First-principles data

formula, space group, functional, remark, LiSrIn3P4–LiSrAl3P4 mixing energy (P-43m endmembers as reference) [meV atom⁻¹]
LiSrAlIn2P4, P-42m, PET-OMat-S (machine-learned potential), doubtful: the cell and its end members may not have kept one structure, -12.92
LiSrAl2InP4, #111, PBE, doubtful: it includes the strain energy of another functional's geometry, -12.31